Simulation summary

| Formula | Symmetry | Method | Atomic volume [Å³ per atom] |
|---|---|---|---|
| monoclinic Ge5 P12 Se5 | Pm | r²SCAN+rVV10 | 22 |